First-principles data

We ran PBE on TaNbS5 (Cm) and found that its mean radius of the first coordination shell around the sulfur site is 2.347 Å.